Calculated properties

| Formula | Symmetry | Functional | Result |
|---|---|---|---|
| Cs2NbI4F2 | I4/mmm | r2SCAN+rVV10 shifted to the HSE06 gap | refractive index at long wavelengths 1.85; electronic permittivity 3.42; refractive index at 589 nm 1.91; birefringence at long wavelengths 0.168; birefringence at 589 nm 0.214; onset of direct absorption at 1 per μm 2.95 eV |
| Gd3Al4CmO12 | Pm | r2SCAN shifted to the HSE06 gap | refractive index at long wavelengths 1.92; electronic permittivity 3.70; refractive index at 589 nm 1.94; birefringence at long wavelengths 0.023; birefringence at 589 nm 0.024; Abbe number 68 |
| Ca2PbSe3 | Immm | r2SCAN shifted to the HSE06 gap + SOC | refractive index at long wavelengths 2.82; electronic permittivity 7.97; refractive index at 589 nm 4.00; birefringence at long wavelengths 0.421; birefringence at 589 nm 2.467; onset of direct absorption at 1 per μm 1.98 eV |
| ZnH2P2O7 | C2/c | r2SCAN shifted to the HSE06 gap | refractive index at long wavelengths 1.61; electronic permittivity 2.61; refractive index at 589 nm 1.62; birefringence at long wavelengths 0.069; birefringence at 589 nm 0.071; Abbe number 85 |